{"formula": "PaNiCsTe3", "sg": "#11", "xc": "HSE06", "computed E_g (direct) [eV]": 0.89}